DFT results

With DFT (r2SCAN), we obtain for silver titanium sulfide (Ag3TiS4) (I-42m) a closest Ti–S contact distance of 2.27 angstrom and a closest Ag–S contact distance of 2.52 angstrom.
With DFT (r2SCAN), we obtain for ZrCu2TeS2 (C2/m) a closest Cu–S contact distance of 2.31 angstrom, a closest Zr–S contact distance of 2.42 angstrom and a closest Cu–Te contact distance of 2.56 angstrom.
With r2SCAN+rVV10, we obtain for platinum bismuth telluride (PtBi3Te) (P21/m) a closest Pt–Bi contact distance of 2.74 angstrom and a closest Bi–Te contact distance of 3.03 angstrom.
Calculations on calcium tin telluride (Ca2SnTe3) (Immm) with r2SCAN+rVV10 yield a closest Ca–Te contact distance of 3.17 angstrom and a closest Sn–Te contact distance of 3.17 angstrom.